## monoclinic HfTiB2 (P21/m, #11)
DFT-LDA results
formation energy per atom: -0.8 eV per atom

## Sr2ZrTiO6 (P4mm)
MS2 results
remark: doubtful: it includes the strain energy of another functional's geometry
formation energy per atom: -3.4 eV per atom

## rhombohedral Ga3Al2P3Sb2 (R3m, #160)
GGA-PBE results
remark: doubtful: it includes the strain energy of another functional's geometry
formation energy per atom: -0.3 eV per atom

## tetragonal GeSnO2 (P4mm, #99)
rVV10 results
formation energy per atom: -1.3 eV per atom